Computed values

crystal; space group; case; method; remark; result
triclinic C₅H₉NO₆S; P1̄; [001] axis strained by +3%, remaining dimensions unchanged; DD-r2SCANH; -; theoretical band gap 6.99 eV
orthorhombic MgHg₂Zn₂Te₅; Imm2; -; DFT (r2SCAN); -; theoretical smallest direct gap 0.727 eV
orthorhombic C₆H₉FO₄; P2₁2₁2₁; -; rVV10; without LO-TO splitting; highest zone-center phonon 3309 cm-1
orthorhombic Ge₃Sn₂SeTe₄; Imm2; +3% equibiaxial strain in (001); DFT (PBEsol); -; "energy relative to the unstrained cell 15.33 meV/atom; mean in-plane stress, positive in tension 2.936 GPa"
cubic GdO₂; Fm3̄m; -; PBEsol+SOC; -; "density of states within about 0.2 eV of the Fermi level 0.730 states/eV per atom; largest spin moment on one atom 6.587 μB; largest orbital moment on one atom, in size 0.034 μB; energy relative to the C2/m structure 177.4 meV/atom"
trigonal Cs₂NiTeO₆; P3̄m1; lattice parameters set to Cs₂PdTeO₆ values; hybrid DFT (HSE06); -; theoretical band gap 2.71 eV
RbNa2ReO4; I-4; -; DFT (r2SCAN); doubtful; electron effective mass 3.47 m_e
monoclinic C₂H₆N₄Se₂; P2₁/c; P = 4.5 GPa; DFT (LDA); doubtful; hole mass (harmonic mean over directions) 1.645 m_e
tetragonal Pt₅NiAs; P4/mmm; -; MACE-MPA-0 (machine-learned potential); -; formation energy -0.12 eV/atom
orthorhombic V₂MoS₈; Cmm2; -; DFT (PBEsol); -; formation energy -0.36 eV/atom
orthorhombic MgRu₂P; Cmcm; -; DFT (PBEsol); -; formation energy -0.46 eV/atom
Co3Ni2Cu; P3m1; -; DFT (PBEsol); -; volume 10.5 Å³/atom
trigonal Mo₆PtNi₂; P3̄m1; -; AM05; doubtful: it includes the strain energy of another functional's geometry; formation energy 0.19 eV/atom
trigonal CsGeO₆Cl; P312; uniaxial strain ε = -1.6% along [112̄0]; DFT (r2SCAN); doubtful; hole mass (harmonic mean over directions) 5.187 m_e
trigonal CoPtNi₂Si₅; P3m1; -; r2SCAN+rVV10; -; volume 13.2 Å³/atom
monoclinic PtPd₃Ni₄; Cm; treated as non-magnetic; DFT (r2SCAN); doubtful: it includes the strain energy of another functional's geometry; energy relative to the ferromagnetic start 209.8 meV per Ni atom
MnFe2Ni; P4/mmm; -0.8% biaxial strain in the (001) plane; DFT (r2SCAN); -; "density of states within about 0.2 eV of the Fermi level 0.623 states/eV per atom; mean Fermi velocity 3.547 10⁵ m/s; spin polarisation near the Fermi level -51.66 %; largest spin moment on one atom 3.492 μB"
orthorhombic PtPdCu₃; Imm2; -; DFT (PBEsol); -; "density 12.70 g/cm³; mean distance to the nearest neighbour 2.511 Å; lattice constant a 2.672 Å; lattice constant b 3.656 Å; lattice constant c 13.17 Å; mean distance from the Cu site to its 12 nearest neighbours 2.607 Å"
C7H4Cl2O; P21; +1.5% biaxial strain in the (001) plane; HSE06+D3; -; "longest distance from H to its first shell of neighbours 1.105 Å; strain normal to the (001) plane -1.364 %"
tetragonal Fe₂PtPdNi₄; P4/mmm; -; SevenNet-0 (machine-learned potential); -; "elastic constant C44 72.83 GPa; Poisson's ratio (Hill average) 0.347; longitudinal speed of sound in a polycrystal 4.181 km/s; transverse speed of sound in a polycrystal 2.023 km/s; elastic Debye temperature 292.5 K"
tetragonal In₂CrO₆; I4̄2m; lattice parameters set to In₂MoO₆ values; DFT (PBEsol); -; "elastic constant C33 195.0 GPa; elastic constant C44 23.30 GPa; Poisson's ratio (Hill average) 0.346; longitudinal speed of sound in a polycrystal 5.498 km/s; transverse speed of sound in a polycrystal 2.670 km/s; elastic Debye temperature 381.1 K"
monoclinic Ga₂AlAs₃; Cm; -; DFT (PBEsol); -; "hole mass (harmonic mean over directions) 0.139 m_e; energy relative to the Cmc21 order with 33% unlike pairs 0.586 meV/atom"
Ag3Ga2; C2/m; -; DFT (r2SCAN); -; formation energy 0.11 eV/atom
Ag2MoTe4; I-42m; -; PBEsol+DMFT; -; "largest lasting moment of a d shell in the paramagnet 0.000 μB; largest instantaneous moment of a d shell 1.794 μB"